At the r2SCAN meta-GGA level, an O atom (bonded to 3 In and 1 Zn; 2.76 Å from the defect) at an O vacancy (charge +2; the missing O was bonded to 2 In and 2 Zn; nearest metals In at 2.4 Å, In at 2.7 Å, Zn at 2.7 Å, Zn at 2.7 Å and Zn at 2.7 Å) in amorphous In-Zn mixed oxide with a molar In-to-Zn ratio of 1:1 (remark: such values missed their lab check; a learned potential made the glass) shows a ¹⁷O quadrupole coupling C_Q (eQV_zz/h) of -3.73 MHz and a quadrupolar asymmetry parameter ηQ of 0.53.
At the DFT (PBEsol) level, a single adsorbed Al atom on Al(111) surface-alloyed with Ni to 25% of the top layer (remark: not checked against measurements; a lower route may have been missed; the adatom is metastable, as it's lower once it enters or rearranges the surface; it may sink or react before it hops; the adatom is partly embedded, or the surface buckles under it; the clean slab's structure differs between functionals; the added element's arrangement is assumed) shows an Ed (hopping, easiest direction) of 1.453 eV.
At the G0W0@ωB97X-D3(BJ)//ωB97X-D3(BJ) level, gaseous Co(CO)(NO)(py) (name: carbonyl(nitrosyl)(pyridine)cobalt) (remark: not checked against measurements; spin-contaminated) shows a negative of the energy of occupied level 1 relative to vacuum, counted from the highest, degenerate levels grouped of 7.0 eV, a negative of the energy of occupied level 2 relative to vacuum, counted from the highest, degenerate levels grouped of 7.2 eV, a negative of the energy of occupied level 3 relative to vacuum, counted from the highest, degenerate levels grouped of 7.3 eV, a negative of the energy of occupied level 4 relative to vacuum, counted from the highest, degenerate levels grouped of 7.3 eV, a negative of the energy of occupied level 5 relative to vacuum, counted from the highest, degenerate levels grouped of 7.6 eV and a negative of the energy of occupied level 6 relative to vacuum, counted from the highest, degenerate levels grouped of 8.1 eV.
According to PBEsol on r²SCAN geometries, hafnium diffusion by exchange with a vacancy in nickel monoaluminide (NiAl) [#221] (Hf substituting for Ni together with an Ni vacancy as the initial state, whose lowest-energy solute-vacancy complex places Hf on an Al site) (remark: the same calculation in r2SCAN missed its lab check; an upper bound) has an activation energy of diffusion at a fixed vacancy concentration of 2.26 eV.